Ti₂CoPd₂Si₄ (P-3m1) by MACE-MPA-0 (machine-learned potential) → formation enthalpy -0.45 eV/atom
PtAu₄Li₄ (I4/mmm) by r2SCAN → formation enthalpy -0.54 eV/atom
Ag4Ga5Al (P4/mmm) by MS-B86bl (remark: doubtful: it includes the strain energy of another functional's geometry) → formation enthalpy -0.01 eV/atom
WTiPt2 (Cmmm) by SevenNet-l3i5 (machine-learned potential) → formation enthalpy -0.59 eV/atom
V₂Mo₃ (R-3m) by RPA@r2SCAN → formation enthalpy -0.13 eV/atom
Ta₂HfS₄Te₂ (P3m1) by r2SCAN+D3(BJ) → formation enthalpy -0.99 eV/atom
B₂Al₁₀AsP₇Sb₄ (Cm) by PBEsol → formation enthalpy -0.14 eV/atom
Pt2PdSe6 (P-31m), P-31m order with 33% unlike pairs by r2SCAN+D3(BJ) → formation enthalpy -0.40 eV/atom
Zr₁₀PdPt (C2/m) by r2SCAN → formation enthalpy -0.26 eV/atom
V₂Mn₃CoSn₂ (R3m) by HSE06 → formation enthalpy 0.54 eV/atom
HfBi (P6₃/mmc) by OFR2 → formation enthalpy -0.10 eV/atom
Fe₂CoNi₃ (P2/m) by PBEsol → formation enthalpy -0.04 eV/atom